First-principles data

| Crystal | Symmetry | Functional | Hyperbolic window width [eV] | Interband ε2 averaged over 800–2500 nm |
|---|---|---|---|---|
| YCuAsO | P4/nmm | r2SCAN meta-GGA | 0.66 | 7.6 |
| Au2Zn3Sn2 | P63/mmc | r2SCAN meta-GGA | 0.00 | 48 |
| CaRhGa5 | P4/mmm | r2SCAN meta-GGA | 0.00 | 35 |
| AgZnAl14 | Amm2 | r2SCAN meta-GGA | 0.00 | 116 |
| Ba2NiIr3Sn4 | P-4m2 | r2SCAN meta-GGA | 0.00 | 35 |
| Sr2Cu2In3 | C2/m | r2SCAN meta-GGA | 0.00 | 33 |
| Zr6NiS2 | P-62m | r2SCAN meta-GGA | 0.00 | 43 |
| Mg2Ag7Sn2Sb | Cmmm | r2SCAN meta-GGA | 0.00 | 40 |
| LaPd5Ga2 | Immm | r2SCAN meta-GGA | 0.00 | 31 |
| SrPt2SnSi | P4/nmm | r2SCAN meta-GGA | 0.00 | 34 |
| MgZn2In | P4/mmm | r2SCAN meta-GGA | 0.00 | 35 |
| V6SiC3 | P21/m | r2SCAN meta-GGA | 0.00 | 43 |
| Y2RuPdC | P4/mmm | r2SCAN meta-GGA | 0.00 | 22 |
| La3Zn2Sn | P-3m1 | r2SCAN meta-GGA | 0.00 | 37 |
| SrPdZn3 | Cmcm | r2SCAN meta-GGA | 0.00 | 42 |
| Y2IrPd | P4/mmm | r2SCAN meta-GGA | 0.00 | 23 |